Simulation summary

NbN in Fm-3m, under a constant hydrostatic pressure of 8 GPa, in tension along [100], other stresses relaxed, stress and strain counted from the hydrostatic state; r²SCAN (remark: in r2SCAN the structure is unstable, or nearly so, even before it's strained); interatomic distance of the most elongated Nb-N neighbor pair at 12.5% strain in tension 2.462 Å; interatomic distance of the most elongated Nb-N neighbor pair at 15% strain in tension 2.517 Å; interatomic distance of the most elongated Nb-N neighbor pair at 17.5% strain in tension 2.571 Å